Computed values

When tetragonal Ga2SiTe (I-42d) is calculated with r²SCAN+rVV10, the per-axis rms displacement of Ga atoms from equilibrium at 298 K is 0.105 Å, the per-axis rms displacement of Si atoms from equilibrium at 298 K is 0.096 Å and the per-axis rms displacement of Te atoms from equilibrium at 298 K is 0.094 Å.

When cubic Al8SbAs7 (F-43m) is calculated with r²SCAN, the per-axis rms displacement of Al atoms from equilibrium at 298 K is 0.092 Å, the per-axis rms displacement of Sb atoms from equilibrium at 298 K is 0.089 Å and the per-axis rms displacement of As atoms from equilibrium at 298 K is 0.086 Å.

We ran r²SCAN on hexagonal Sr2Li3C6O6N6F (P6_3/m) and found that its per-axis rms displacement of Li atoms from equilibrium at 298 K is 0.122 Å, its per-axis rms displacement of Sr atoms from equilibrium at 298 K is 0.096 Å, its per-axis rms displacement of C atoms from equilibrium at 298 K is 0.084 Å, its per-axis rms displacement of O atoms from equilibrium at 298 K is 0.104 Å, its per-axis rms displacement of N atoms from equilibrium at 298 K is 0.094 Å and its per-axis rms displacement of F atoms from equilibrium at 298 K is 0.098 Å.

We ran r²SCAN+rVV10 on tetragonal AgI (P4/nmm) and found that its per-axis rms displacement of Ag atoms from equilibrium at 298 K is 0.221 Å and its per-axis rms displacement of I atoms from equilibrium at 298 K is 0.186 Å.

When hexagonal Al5Co2 (P6_3/mmc) is calculated with r²SCAN, the per-axis rms displacement of Co atoms from equilibrium at 298 K is 0.063 Å and the per-axis rms displacement of Al atoms from equilibrium at 298 K is 0.075 Å.

We ran r²SCAN on hexagonal InNiPr (P-62m) and found that its per-axis rms displacement of Pr atoms from equilibrium at 298 K is 0.097 Å, its per-axis rms displacement of Ni atoms from equilibrium at 298 K is 0.110 Å and its per-axis rms displacement of In atoms from equilibrium at 298 K is 0.097 Å.

When orthorhombic Fe2Mg3O7 (Cmc2_1) is calculated with r²SCAN+U, the per-axis rms displacement of Mg atoms from equilibrium at 298 K is 0.082 Å, the per-axis rms displacement of Fe atoms from equilibrium at 298 K is 0.062 Å and the per-axis rms displacement of O atoms from equilibrium at 298 K is 0.077 Å.

When orthorhombic MnB (Cmcm) is calculated with r²SCAN, the per-axis rms displacement of Mn atoms from equilibrium at 298 K is 0.050 Å and the per-axis rms displacement of B atoms from equilibrium at 298 K is 0.061 Å.

We ran r²SCAN on Lu3Ni6Si2 (Im-3m) and found that its per-axis rms displacement of Lu atoms from equilibrium at 298 K is 0.069 Å, its per-axis rms displacement of Ni atoms from equilibrium at 298 K is 0.074 Å and its per-axis rms displacement of Si atoms from equilibrium at 298 K is 0.072 Å.

We ran r²SCAN+rVV10 on monoclinic Bi4Sc2Ba3 (C2/m) and found that its per-axis rms displacement of Ba atoms from equilibrium at 298 K is 0.126 Å, its per-axis rms displacement of Sc atoms from equilibrium at 298 K is 0.117 Å and its per-axis rms displacement of Bi atoms from equilibrium at 298 K is 0.119 Å.

When UCoGa5 (P4/mmm) is calculated with r²SCAN, the per-axis rms displacement of U atoms from equilibrium at 298 K is 0.059 Å, the per-axis rms displacement of Co atoms from equilibrium at 298 K is 0.069 Å and the per-axis rms displacement of Ga atoms from equilibrium at 298 K is 0.086 Å.

We ran r²SCAN on ZnCo2S4 (Fd-3m) and found that its per-axis rms displacement of Zn atoms from equilibrium at 298 K is 0.082 Å, its per-axis rms displacement of Co atoms from equilibrium at 298 K is 0.061 Å and its per-axis rms displacement of S atoms from equilibrium at 298 K is 0.069 Å.

When uklonskovite (NaMg(SO4)F·2H2O) is calculated with r²SCAN, the per-axis rms displacement of Na atoms from equilibrium at 298 K is 0.145 Å, the per-axis rms displacement of Mg atoms from equilibrium at 298 K is 0.093 Å, the per-axis rms displacement of H atoms from equilibrium at 298 K is 0.171 Å, the per-axis rms displacement of S atoms from equilibrium at 298 K is 0.092 Å, the per-axis rms displacement of O atoms from equilibrium at 298 K is 0.123 Å and the per-axis rms displacement of F atoms from equilibrium at 298 K is 0.109 Å.

When trigonal NiZnMgF6 (P-31c) is calculated with r²SCAN+U, the per-axis rms displacement of Mg atoms from equilibrium at 298 K is 0.081 Å, the per-axis rms displacement of Zn atoms from equilibrium at 298 K is 0.083 Å, the per-axis rms displacement of Ni atoms from equilibrium at 298 K is 0.071 Å and the per-axis rms displacement of F atoms from equilibrium at 298 K is 0.092 Å.

When TiFeSb (F-43m) is calculated with r²SCAN, the per-axis rms displacement of Ti atoms from equilibrium at 298 K is 0.077 Å, the per-axis rms displacement of Fe atoms from equilibrium at 298 K is 0.069 Å and the per-axis rms displacement of Sb atoms from equilibrium at 298 K is 0.068 Å.

We ran r²SCAN on cubic Hf4CN3 (Pm-3m) and found that its per-axis rms displacement of Hf atoms from equilibrium at 298 K is 0.051 Å, its per-axis rms displacement of C atoms from equilibrium at 298 K is 0.058 Å and its per-axis rms displacement of N atoms from equilibrium at 298 K is 0.060 Å.

When MnIrS3 (R-3) is calculated with r²SCAN, the per-axis rms displacement of Mn atoms from equilibrium at 298 K is 0.088 Å, the per-axis rms displacement of Ir atoms from equilibrium at 298 K is 0.069 Å and the per-axis rms displacement of S atoms from equilibrium at 298 K is 0.080 Å.

We ran r²SCAN on Ag4SnP10 (R3m) and found that its per-axis rms displacement of Ag atoms from equilibrium at 298 K is 0.110 Å, its per-axis rms displacement of Sn atoms from equilibrium at 298 K is 0.095 Å and its per-axis rms displacement of P atoms from equilibrium at 298 K is 0.088 Å.

When Sc9Al3N2 (P-3m1) is calculated with r²SCAN, the per-axis rms displacement of Sc atoms from equilibrium at 298 K is 0.081 Å, the per-axis rms displacement of Al atoms from equilibrium at 298 K is 0.082 Å and the per-axis rms displacement of N atoms from equilibrium at 298 K is 0.072 Å.

When paramelaconite (Cu4O3) is calculated with r²SCAN, the per-axis rms displacement of Cu atoms from equilibrium at 298 K is 0.107 Å and the per-axis rms displacement of O atoms from equilibrium at 298 K is 0.098 Å.

When Y2Cu2O5 (Pna21) is calculated with r²SCAN, the per-axis rms displacement of Y atoms from equilibrium at 298 K is 0.072 Å, the per-axis rms displacement of Cu atoms from equilibrium at 298 K is 0.080 Å and the per-axis rms displacement of O atoms from equilibrium at 298 K is 0.081 Å.

When cubic Rb2Se is calculated with r²SCAN+rVV10, the per-axis rms displacement of Rb atoms from equilibrium at 298 K is 0.170 Å and the per-axis rms displacement of Se atoms from equilibrium at 298 K is 0.156 Å.

We ran r²SCAN on monoclinic Pd4TiZrHfAs4 (Pm) and found that its per-axis rms displacement of Hf atoms from equilibrium at 298 K is 0.072 Å, its per-axis rms displacement of Zr atoms from equilibrium at 298 K is 0.069 Å, its per-axis rms displacement of Ti atoms from equilibrium at 298 K is 0.076 Å, its per-axis rms displacement of Pd atoms from equilibrium at 298 K is 0.084 Å and its per-axis rms displacement of As atoms from equilibrium at 298 K is 0.075 Å.

We ran r²SCAN on tetragonal Pd2ZrMgSb2 (I-42d) and found that its per-axis rms displacement of Mg atoms from equilibrium at 298 K is 0.099 Å, its per-axis rms displacement of Zr atoms from equilibrium at 298 K is 0.070 Å, its per-axis rms displacement of Pd atoms from equilibrium at 298 K is 0.079 Å and its per-axis rms displacement of Sb atoms from equilibrium at 298 K is 0.074 Å.